Computed values

AgPd3 [Pm-3m] was studied in DFT-r2SCAN (remark: doubtful: it includes the strain energy of another functional's geometry), where its formation energy equals -0.03 eV atom⁻¹.